Calculated properties

DFT-r2SCAN run on Cu₂O₄Sc(111̄) surface (C2/c, No. 15), O-terminated, with ScO beneath and, on the other side, O-terminated, with O and 3 Cu beneath finished: surface energy γ̄ (mean of top and bottom surfaces) = 1.46 J m-2, occupied surface-state level above the bulk VBM = 0.25 eV, isotropic part of the mean tensile surface stress = 1.4 N/m